{"formula": "monoclinic CoIrTe4", "sg": "P2/m, monoclinic", "xc": "hybrid DFT (HSE06)", "calculated band gap [eV]": 0.00}